Computed values

second saddle point on the aqueous H₂O₂ oxidation pathway of the In-As bond of In(OH)₂(H₂O)-AsH₂, a cluster model of InAs, 6 further explicit waters, etchant at 1 mol/L, multistep oxidation; at this point: As-O forms, In-As breaks, O-O breaks and H transfer; ωB97M-V/SMD//B3LYP-D4 (remark: probably too high, as this functional overestimates saddles with a long O-O bond); WBI(In–As_leaving) 0.56; intrinsic atomic orbital partial charge on the central indium atom 1.37 e; IAO-derived partial atomic charge on the As being displaced -0.12 e
hcp Ru Σ13 (31-40)[0001] symmetric tilt grain boundary containing Ge, solute swapped for a Ru atom 0.6 Å from the plane of the boundary, one per 0.83 nm² of boundary area; DFT (r2SCAN) (remark: this method missed its lab check); segregation energy relative to a substitutional site in bulk Ru (negative = favorable segregation) -1.30 eV
HfO₂ [Pca2₁], Ti-Zr pair (Ti_Hf–Zr_Hf), charge -1, spin 1/2, about C1 symmetry, nucleus: Hf with 7 O at 2.05 to 2.26 Å, 3.54 Å from the atom with the most spin; r2SCAN on HSE06 geometries (remark: the electron may be partly the host's own); net unpaired spin inside the atomic Voronoi polyhedron 0.001 electrons
Al(CH3)3 adsorbed on Al/Co-terminated CoAl(110) precovered with 6.6 Cl per nm², 0.91 nm² cell; r2SCAN+rVV10//rev-vdW-DF2 (remark: the same calculation in rev-vdW-DF2 missed its lab check on clean surfaces; the slab's lower magnetic state isn't used); binding energy to the surface (negative if bound) -0.52 eV
monoclinic Ga₂O₃, Co-for-Ga substitution (Co_Ga), on Ga bonded to 6 O at 2.00 Å on average, magnetization 2 μB per cell at charge 0 and 3 μB per cell at charge -1, not the lowest-energy form at charge 0; HISS (remark: a lower electronic state was found; the host also self-traps holes; such values missed their lab check); vertical luminescence energy for valence-band hole capture, initial defect charge -1 1.18 eV; vertical photoionization energy for hole emission from charge state 0 3.86 eV
zinc-blende SiC, Zn-for-Si substitution (Zn_Si), 3C polytype, charge -1, spin 1/2, about C3v symmetry, nucleus: Si with 4 C at 1.86 to 1.90 Å, 1.86 Å from the atom with the most spin, mean of 3 alike; hybrid DFT (HSE06) (remark: the isotropic part lacks core polarization); isotropic part of the ²⁹Si hyperfine tensor 25.6 MHz; silicon-29 dipolar hyperfine coupling constant (A∥ − A_iso)/2 0.55 MHz
Si, Bi-C pair (Bi_Si–C_Si), charge 0, spin 1/2, about C3v symmetry, nucleus: Si with 4 Si at 2.35 to 2.36 Å, 8.14 Å from the atom with the most spin, mean of 3 alike; DD-PBE0 on HSE06 geometries; net unpaired spin inside the atomic Voronoi polyhedron 0.015 electrons
Mo(110)–monoclinic HfO₂(010)–Mo(110) junction with O added at an areal density of 5.6 nm⁻², added N atom (bonded to 2 Mo at 1.90 to 2.54 Å and 2 Hf at 2.09 to 2.16 Å; 1.7 Å into the monoclinic HfO2(010) from the electrode's outer plane) at N on O's site (1.7 Å into the monoclinic HfO2(010) from the electrode's outer plane) in a stack; r2SCAN ΔSCF (remark: atoms' shifts narrowly missed their lab check; one small model of the interface; the oxide's binding energies are probably too high); Fermi-level-referenced N 1s binding energy (calibrated with one measured line) 395.92 eV
reaction Al(C2H5)(dmap)* → Al(C2H5)* + dmap* on Al/Cu-terminated θ-CuAl2(101), dmap: 1-dimethylamino-2-propoxide; RPBE//rev-vdW-DF2 (remark: this method puts whole depositions too far uphill); reaction energy at infinite separation of the adsorbed species 0.47 eV
second transition state in the aqueous oxidation of the Si-H bond of Si-H at a corner of a ten-atom cage cut from silicon and capped with H, as on a (111) face (a cluster model of silicon) by H2O2 with NH3, 3 further explicit waters, etchant at 1 mol/L, its parts already together, multistep oxidation; at this point: H-O forms, Si-H breaks, O-O breaks and H transfer; ωB97M-V/SMD//B3LYP-D4 (remark: probably too high, as this functional overestimates saddles with a long O-O bond); WBI(Si–H_leaving) 0.59; intrinsic atomic orbital partial charge on the central silicon atom 0.42 e; IAO-derived partial atomic charge on the H being displaced -0.08 e
non-crystalline Ga-Zn oxide of metal composition Ga:Zn = 1:5, Zn atom (neighbours O at 1.83, 1.88 and 1.90 Å; nearest metal Zn at 2.90 Å; 2.32 Å from the defect) at an O vacancy (charge +2; the missing O was bonded to 4 Zn; nearest metals Zn at 1.9 Å, Zn at 2.0 Å, Zn at 2.3 Å, Zn at 2.4 Å and Ga at 2.9 Å); HSE06 on r2SCAN geometries (remark: such values missed their lab check; a learned potential made the glass); ⁶⁷Zn quadrupole coupling constant (C_Q) 60.7 MHz; electric field gradient asymmetry parameter 0.35
C on Si's site near the interface of nitrided SiO2 on the polar faces of 4H-SiC, 0.7 Å into the 4H-SiC from interface 1, the Si face, (0001), of 4H-SiC against nitrided SiO2, at a site bonded to 3 C + 1 N; hybrid DFT (HSE06) (remark: one site in one model; one charge is only metastable; this method missed its lab check); +2/+1 CTL referenced to the 4H-SiC VBM -0.45 eV; (+2/+1) level below EC of 4H-SiC 3.59 eV; thermodynamic charge-state transition energy (+2/+1) measured from the valence band top of amorphous SiO₂ 2.10 eV; CTL (+2/+1) depth below the a-SiO₂ CBM 5.37 eV